DFT results

| Crystal | Space group | System | Functional | Theoretical band gap [eV] |
|---|---|---|---|---|
| CrRh2 | P63/mmc | +1% (11-20) biaxial strain | LDA | 0.0 |